DFT results

crystal; space group; system; method; remark; result
monoclinic HfO2; P21/c; Mg on Hf's site next to a vacancy of O, in its lowest form at each charge; r²SCAN; "its two charges lie on unlike sites or axes; not checked against measurements"; "acceptor ionization energy (0/1-) 3.63 eV; shift per unit pressure of the (0/-1) defect level measured from the valence band edge, ET − EV 9 meV/GPa; pressure coefficient of EC − ε(0/-1) -3 meV/GPa"
an extra Cd atom in organosilicate glass (SiCOH) with two methyl groups to three Si; -; mean over cells' lowest sites; r2SCAN+rVV10 on r2SCAN geometries; "not checked against measurements; the glass is a bond-switching model"; "(2+/1+) thermodynamic transition level above the valence band edge 1.73 eV; (1+/0) thermodynamic transition level above the valence band edge 2.17 eV"
zinc-blende InP; #216; Cr interstitial; HSE06; "a lower state may be missing; less sure for a partly filled d or f shell; a charge may not be stable; this method missed its lab check"; "(2+/1+) thermodynamic transition level above the valence band edge 0.08 eV; (2+/1+) thermodynamic transition level below the conduction band edge 1.33 eV"
1T-HfS2; #164; Sn-on-Hf substitution; DD-RSH-CAM; a charge may not be stable; "(1-/2-) thermodynamic transition level above the valence band edge 1.97 eV; (1-/2-) thermodynamic transition level below the conduction band edge 0.07 eV"
w-AlN; -; Sb-on-Al substitution; DD-RSH-CAM; a charge may not be stable; "acceptor ionization energy (0/1-) 5.38 eV; (0/1-) thermodynamic transition level below the conduction band edge 1.02 eV; (1-/2-) thermodynamic transition level above the valence band edge 5.41 eV; (1-/2-) thermodynamic transition level below the conduction band edge 0.99 eV; (2-/4-) thermodynamic transition level above the valence band edge 6.27 eV; (2-/4-) thermodynamic transition level below the conduction band edge 0.12 eV"
α-Al2O3; -; Ca-on-Al substitution, overall spin moment 3 μB when the defect charge is +2, 2 μB when it is +1; DD-r2SCAN; the spin is unsure; "(2+/1+) thermodynamic transition level above the valence band edge 1.27 eV; (2+/1+) thermodynamic transition level below the conduction band edge 8.88 eV"
paratellurite (O2Te); -; As-on-Te substitution; G₀W₀@r2SCAN + r2SCAN relaxation energies; "the host's gap may be too narrow; not converged with the cell's size; not checked against measurements"; (1+/1-) thermodynamic transition level above the valence band edge 1.47 eV
single Ir atom inserted into an organosilicate glass network (SiCOH) with a 2:3 ratio of methyl groups to Si atoms; -; average of the lowest-energy sites of the cells; DD-PBE0 on r2SCAN geometries; "not checked against measurements; the glass is a bond-switching model; this method may prefer other sites"; (2+/1+) thermodynamic transition level above the valence band edge 2.37 eV